DFT results

[r2SCAN] additional O atom in a-Ni55W45, mean across simulation boxes, uncorrected for zero-point motion (remark: not checked against measurements; the glass itself settled at a site, which makes this unsure; a cell of the glass isn't fully settled; the settled glass's own saddles weren't calculated, which makes the barrier unsure; a most stable site has a host atom moved to another place, and a lower one may have been missed; for H in metallic glasses such barriers are mostly above the measured ones; a learned potential made the glass): activation energy for diffusion = 1.93 eV
[RPBE on rescaled r2SCAN geometries] additional O atom in a-Hf41Si11N48, mean across simulation boxes, uncorrected for zero-point motion (remark: not checked against measurements; an unconverged hop may be higher; the glass itself settled at a saddle, which makes this unsure; a most stable site has a host atom moved to another place, and a lower one may have been missed; for H in metallic glasses such barriers are mostly above the measured ones; a learned potential made the glass): activation energy for diffusion = 2.47 eV